[HSE06 on r2SCAN geometries] amorphous InGaO_x (In/Ga = 2/1), In atom (bonded to 5 O; 3.93 Å from the defect) at interstitial H (charge +1; as a hydroxyl; nearest metals In at 2.5 Å, In at 2.7 Å, In at 2.7 Å, In at 2.8 Å and In at 2.9 Å) (remark: such values missed their lab check, which had only other elements; a learned potential made the glass; the sign means little, as η is near 1): quadrupole coupling C_Q of ¹¹⁵In = 169 MHz
[r2SCAN+rVV10] a free-standing (211) film of 5 cation layers cut from antipolar orthorhombic (Pbca) Hf0.5Zr0.5O2, indexed on a 10.0 × 5.2 × 5.1 Å cell, Hf and Zr in alternate planes, with 3 HF taken up on each face per 90 Å² cell (remark: not checked against measurements): surface energy (mean of both faces, relative to the crystal and free HF at 0 K) = 0.41 J/m², energy relative to the bulk monoclinic (P21/c) phase and free HF at 0 K = 136.4 meV per cation, energy of the crystal that it was cut from relative to the bulk monoclinic (P21/c) phase = 21.6 meV per cation, energy change from the bare film (per HF taken up, negative if favorable) = -2.159 eV
[DD-r2SCAN] quartz (silica) [P3221], substitutional phosphorus impurity at the silicon site neighboring a substitutional tin impurity at the silicon site, ground-state configuration in each charge state (remark: the supercell may bias an open shell's anisotropy; not checked against measurements): lowest principal value of the elastic dipole (positive if it expands the crystal) (charge 0) = -1.4 eV, middle principal value of the elastic dipole (positive if it expands the crystal) (charge 0) = 3.3 eV, highest principal value of the elastic dipole (positive if it expands the crystal) (charge 0) = 10.2 eV
[HSE06] wurtzite gallium nitride, substitutional calcium impurity at the gallium site neighboring a substitutional manganese impurity at the gallium site, charge +1, spin 1, about Cs symmetry, nucleus: Ga with 4 N at 1.92 to 2.02 Å, 3.17 Å from the atom with the most spin, mean of 2 alike: quadrupole coupling eQVzz/h of ⁶⁹Ga = 23.2 MHz, field-gradient asymmetry η = 0.27, net spin on the atom (in its Voronoi cell) = 0.008 electrons, net s spin on the atom (in its PAW sphere) = 0.003 electrons, net p spin on the atom (in its PAW sphere) = 0.006 electrons
[PBEsol (partly with r2SCAN force constants) + T-matrix] zinc-blende InP [F-43m], interstitial Si, charge +2 (remark: not checked against measurements; the defect's scattering is probably a little low; a charged defect's resonance can depend on the cell's size): lowest resonant phonon-scattering frequency (sharp or broad, from the scattering phase shifts) = 2.2 THz
[HSE06 ΔSCF on r2SCAN+rVV10 geometries] bare, unpassivated amorphous Al2O3, S atom (in C2H5S; bonded to C, and to Al of the surface) of reacted EtSH (split into C2H5S (on Al) and H (on O)), adsorbed at a surface density of 0.90 × 10¹⁴ per cm² (remark: not checked against measurements; one small patch, and a learned potential made the glass; other products may be lower): core-level S 2p3/2 binding-energy shift (relative to S bonded to H and C in gaseous EtSH) = -2.18 eV
[r2SCAN] amorphous GaZnO_x (Ga/Zn = 1/1), O atom (bonded to 2 Ga and 2 Zn; to 2 Ga and 1 Zn without the defect; 2.49 Å from the defect) at an O vacancy holding one H (charge -1; as H on metal; the missing O was bonded to 2 Ga and 1 Zn; nearest metals Zn at 1.7 Å, Ga at 1.9 Å, Zn at 2.5 Å, Zn at 3.0 Å and Ga at 3.1 Å) (remark: such values missed their lab check; a learned potential made the glass; metals trap two of the electrons; includes a lasting rearrangement of the glass): quadrupole coupling C_Q of ¹⁷O = 1.77 MHz, field-gradient asymmetry η = 0.41
[r2SCAN-D4/SMD//B3LYP-D4] aqueous cleavage of the Zn-O bond of Zn(OH)(H2O)2-OZn(OH)(H2O)2 (a cluster model of an oxide of In, Ga, Zn or Sn, such as IGZO or ITO) by HF2⁻ with NH4⁺, 3 extra explicit H2O, [preassociated etchant] = 1 M, via initial coordination of the entering group to the metal (remark: this method missed its lab check; the change with temperature is unreliable; the metal has fewer neighbors than in many solids, so may react far more easily than its film; the metal may hold too few waters; ωB97M-V's barriers on metals are below measured ones; forms with a further bridge, which can be much lower, were left out): log10 of the Eyring rate per bond in s⁻¹ (80 °C, 1 mol/L of preassociated etchant) = 4.9
[PBEsol + non-self-consistent spin-orbit coupling on rescaled r2SCAN geometries] Os2Al3 [I4/mmm], free-standing 0.88 nm thick (110) film, 4 atomic layers, 300 K, current along [1-1-1] (remark: not checked against measurements): ballistic conductance per width = 4.37 G₀/nm, ballistic conductance per cross-sectional area = 0.386 ×10¹⁵ S/m², ratio to the bulk's ballistic conductance per area = 1.34, ratio to the bulk's conductivity (at the same constant relaxation time) = 0.736
[RPBE on rescaled rev-vdW-DF2 geometries] Pd_Si in δ-Ni2Si(100) (Ni termination, depth 3.1 Å), cell edges b₀ < a₀ < c₀ (remark: the same calculation in rev-vdW-DF2 missed its lab check on pure metals; the clean slab may be magnetic; a whole plane shifted sideways, so it may depend on the slab's size): substitution energy (Pd taken from solid Pd, Si returned to solid Si) = 2.06 eV
[RPBE//rev-vdW-DF2] CH3CH2OH* decomposition to CH2CH2OH* and H* on the (111) face of iridium carrying 3.1 acetylacetonate groups per square nanometer, 1.61 nm² cell, acac: acetylacetonate (remark: the layer has a lower arrangement that the search missed; the layer rearranges into a higher form than its reference, and a lower one may exist; the search may have missed a lower arrangement of the layer; the reactant is unbound in this method, so this means little): activation barrier from the adsorbed reactant = 1.27 eV
[r2SCAN on HSE06 geometries] m-hafnium oxide, substitutional barium impurity at the hafnium site, charge -1, spin 1/2, about C1 symmetry, nucleus: O with 3 Hf at 2.05 to 2.12 Å, 2.66 Å from the atom with the most spin (remark: this charge is never the stable one): quadrupole coupling eQVzz/h of ¹⁷O = -0.56 MHz, net spin on the atom (in its Voronoi cell) = 0.029 electrons
[RPBE//rev-vdW-DF2] the reaction MoO2Br2* + Zn* → MoO2Br* + ZnBr* on Mo(110) precovered with 14.3 Zn per nm², 1.12 nm² cell (remark: the top lies below the separated reactants or products): activation barrier from the separately adsorbed reactants = -0.15 eV
[DD-PBE0 on HSE06 geometries] diamond cubic silicon, substitutional platinum neighboring the sodium interstitial, charge 0, spin 1/2, about C1 symmetry, nucleus: Si with 4 Si at 2.33 to 2.36 Å, 3.96 Å from the atom with the most spin (remark: the ground state is unsure; the isotropic part lacks core polarization): isotropic ²⁹Si hyperfine coupling a = -18.9 MHz, axial ²⁹Si hyperfine coupling b (A∥ = a + 2b) = -3.50 MHz
[r2SCAN] amorphous InGaO_x (In/Ga = 1/1), In atom (bonded to 6 O at 2.10 to 2.45 Å), pristine, quenched model 5 (remark: such values missed their lab check, which had only other elements; a learned potential made the glass; the sign means little, as η is near 1): quadrupole coupling C_Q of ¹¹⁵In = -201 MHz, field-gradient asymmetry η = 0.97
[LAK on r2SCAN geometries] low-density amorphous InGaZnO4 (4.75 g/cm³), O atom (bonded to 1 In, 1 Ga and 1 Zn; 2.71 Å from the defect) at an O vacancy holding one H (charge -1; as H on metal; the missing O was bonded to 2 In, 1 Ga and 1 Zn; nearest metals In at 1.7 Å, Ga at 2.0 Å, In at 2.4 Å, Zn at 2.7 Å and Zn at 3.4 Å) (remark: such values missed their lab check; a learned potential made the glass; it may ionize in a larger cell; metals trap two of the electrons, and in HSE06 such forms are almost never as stable as charge +1): quadrupole coupling C_Q of ¹⁷O = 5.09 MHz
[r2SCAN ΔSCF] zinc-blende gallium arsenide [F-43m], gallium antisite on the arsenic site neighboring a gallium antisite on the arsenic site, charge -2, atom: As with 4 Ga at 2.40 to 2.46 Å, 3.9 Å from the defect (remark: such values missed their lab check; one k-point can split like atoms by about 0.3 eV): core-level As 3d binding-energy shift (relative to the perfect crystal) = -0.71 eV, initial-state part of the As 3d shift (relative to the perfect crystal) = -0.69 eV, final-state (screening) part of the As 3d shift (relative to the perfect crystal) = -0.02 eV
[HSE06] cubic Y2O3 [Ia-3], Al on Y's site next to N on O's site, in its lowest form at each charge (remark: not checked against measurements): change in formation energy at a hydrostatic volume change of -1.5% (charge -1, Fermi level at the valence band top) = -140 meV, change in formation energy at a hydrostatic volume change of +1.5% (charge -1, Fermi level at the valence band top) = 131 meV, change in formation energy at -2% biaxial strain in the (001) plane in the most favourable orientation (charge -1, Fermi level at the valence band top) = -275 meV, change in formation energy at +2% biaxial strain in the (001) plane in the most favourable orientation (charge -1, Fermi level at the valence band top) = 35 meV, change in formation energy at -1% strain under uniaxial stress along [110] in the most favourable orientation (charge -1, Fermi level at the valence band top) = -56 meV, change in formation energy at +1% strain under uniaxial stress along [110] in the most favourable orientation (charge -1, Fermi level at the valence band top) = -8 meV
[optB86b-vdW on r2SCAN geometries] vanadium nitride [P-6m2], substitutional cadmium impurity at the vanadium site, chemical-potential range limited by precipitation of the pure elements or by vacancies forming spontaneously, without other compounds as competing phases (remark: not checked against measurements; a structure wasn't relaxed in its final electronic state): solution energy (V-rich, Cd from bulk Cd) = 6.96 eV, solution energy (N-rich, Cd from bulk Cd) = 4.23 eV
[RPBE//rev-vdW-DF2] the reaction RhCl(CO)* → RhCl* + CO* on Rh(211) precovered with 5.6 CO per nm², 1.07 nm² cell (remark: the saddle has no imaginary mode on a rigid slab; the saddle is mainly another motion than the bond's breaking): reverse activation barrier from the separately adsorbed products = 0.15 eV, energy of the transition state less that on the clean surface, both relative to the gas = 0.99 eV
[r2SCAN with HSE06 band edges] Aurivillius-phase strontium bismuth tantalate [Cmc21], substitutional gadolinium impurity at the tantalum site, dopant-favourable growth limit, (Δμ_Gd, Δμ_Ta) = (-8.02, -8.93) eV with respect to the elements (remark: not converged with the cell's size; the guest's 4f shell is frozen; not checked against measurements): formation energy with Fermi level at valence band top (charge 0) = 3.15 eV, formation energy with Fermi level at valence band top (charge -2) = 5.42 eV, formation energy with Fermi level in mid gap = 1.65 eV
[r2SCAN] tetragonal germanium dioxide, Ti_i diffusion, path: the lowest for long-range travel along one line, charge +2 (remark: a rival form or path lies close; a doubtful electronic state; not checked against measurements): migration barrier at a hydrostatic volume change of -1.5% = 1.839 eV, migration barrier at a hydrostatic volume change of +1.5% = 2.020 eV, migration barrier at -2% biaxial strain in the (001) plane = 1.862 eV, migration barrier at -1% strain under uniaxial stress along [100] in the most favourable orientation = 1.891 eV, migration barrier at +1% strain under uniaxial stress along [100] in the most favourable orientation = 1.884 eV
[ωB97M-V/C-PCM//B3LYP-D4] wet-chemical oxidation of the Si-Ge bond in SiGe (SiH(OH)2-GeH3 cluster) by F⁻-containing aqueous H2O2, 3 extra explicit H2O, preassociated etchant at 1 mol/L, multistep oxidation (remark: this method missed its lab check; in ωB97M-V/SMD it lies below a neighboring minimum, so is no barrier from that side): Gibbs energy of the second transition state relative to the separated reactants (Si-Ge breaks, 25 °C) = 7.2 kJ/mol
[RPBE//r2SCAN+rVV10] β-Si3N4(0001) with 6.0 OH and 6.0 NH per nm², etch step (*N)2(*NH)SiF + HF(g) + NH3(g) → (*N)(*NH)SiF2 + *NH + NH3(g) (HF breaking the Si-N back bond (to *N), with NH3 as the proton's relay), 1.50 nm² cell (remark: not checked against measurements; a proton is already shared or passed in the adsorbed state; the surface is metastable, as it has a lower form): co-adsorption energy of both molecules before reaction (negative if bound) = -0.76 eV